Calculated properties

A (101̄0)-oriented surface of Hf₂V₃Fe [P6₃/mmc] (4.4 Å thick) was studied in HSE06, where its E_vac − EF equals 3.57 eV.
TaAu₅ [P6̄2m] was studied in HSE06, where its theoretical energy gap equals 0.00 eV.
The point defect Li_Nb in Nb₃Ir [Pm3̄n] (on 1 of 24 sublattice sites) was studied in PBEsol (remark: doubtful), where its substitution energy E_sub equals 1.44 eV.
Within r²SCAN, wolframite-type InVO4 [P2/c] is found to have a lattice parameter along the a axis of 4.738 Å, a unit cell dimension b of 5.631 Å, a c-axis length of 4.942 Å and a ∠(a, c) of the conventional cell of 92.15 degrees.
Within LDA, the point defect Cd_Mg in half-Heusler MgNiSb [F4̄3m] (Cd doping level: 6.25%) is found to have a density of states within about 0.4 eV of the Fermi energy of 0.489 states/eV per atom.
Within r²SCAN, the point defect Gaᵢ× in CaPd₂GaGe [P4/nmm] (cell size N_atoms = 30) is found to have a density of states within about 0.4 eV of the Fermi energy of 0.453 states/eV per atom.
Within r²SCAN+SOC, Cl substituting for Se (site 2 of 2) in Y5SbSe4 [C2/m] (1 in 20) (remark: doubtful: it includes the strain energy of another functional's geometry) is found to have a substitution energy E_sub of 1.35 eV.
Within r²SCAN, AgCu₃Au₄Sn₄ [C2/m] is found to have a density of states within about 0.4 eV of the Fermi energy of 0.292 states/eV per atom.
Within PET-OMat-S (machine-learned potential), the point defect V_N× (next to 6 W) in W₃Cr₂N₅ [P6̄m2] (40-atom supercell, referenced to the pure elements) is found to have a defect formation enthalpy ΔHf of 0.49 eV.
A (0001)-oriented surface of YLuO₃ [R3̄] (9.9 Å thick) was studied in HISS, where its theoretical min. direct gap equals 4.346 eV.
A (001)-oriented surface of Mg₄Co [C2/c] (11.7 Å thick) was studied in MACE-MPA-0 (machine-learned potential), where its E_surf equals 0.71 J m-2.
A (101̄0)-oriented surface of D019 Fe₃Ga (8.8 Å thick) was studied in HSE06 (remark: doubtful: it includes the strain energy of another functional's geometry), where its E_surf equals 1.53 J m-2.
TiRe2S3Se3 [Cm] was studied in r²SCAN+rVV10 (remark: doubtful: it includes the strain energy of another functional's geometry), where its formation enthalpy equals -0.82 eV/atom.
Within HSE06, a (110)-oriented surface of ordered Sr₀.₅Ca₂.₅Zn₂ [P4/mmm] (7.8 Å thick) is found to have an E_vac − EF of 2.92 eV.
Within PBEsol, the point defect V_P× in SrNi₆P₂ [P4/mmm] (cell size N_atoms = 36) is found to have a density of states within about 0.4 eV of the Fermi energy of 1.212 states/eV per atom, a total spin magnetic moment of the cell of 0.000 μB and a maximum spin magnetic moment on a single atom of 0.000 μB.
Within HSE06, the point defect V_C× in Ti₄CrCN₄ [R3m] (cell size N_atoms = 40) is found to have a total spin magnetic moment of the cell of 9.213 μB and a maximum spin magnetic moment on a single atom of 2.535 μB.